DFT results

6-cation-layer unsupported (101) slab of polar Pmn2_1 HfO2, (hkl) referred to 3.4 × 5.1 × 3.8 Å, 2 H2O adsorbed on either face per 26 Å² cell, faces denoted by the polarization sense as cut by r²SCAN on r²SCAN+rVV10 geometries (remark: not checked against measurements; the film left that phase as it relaxed, and what it became depends on the search; sensitive to the arrangement of H) -> vacuum level at the polarization's positive face minus that at its negative face 0.10 eV
free-standing (011) slab of polar orthorhombic (Pca21) Hf0.5Zr0.5O2 with 8 cation layers, c is the polar axis, cation planes alternate between Hf and Zr, added ion pairs (H⁺ on the negative surface, OH⁻ on the positive), 3 per 1×2 cell of 75 Å² by r²SCAN on r²SCAN+rVV10 geometries (remark: not checked against measurements; it may have no barrier to the lower form; sensitive to the arrangement of H; only metastable) -> vacuum level at the polarization's positive face minus that at its negative face -0.18 eV
a free-standing (011) film of 8 cation layers cut from polar orthorhombic (Pca21) ZrO2, polar axis c, bare by LDA on r²SCAN+rVV10 geometries (remark: not checked against measurements; it may have no barrier to the lower form; only metastable) -> vacuum level at the polarization's positive face minus that at its negative face -1.57 eV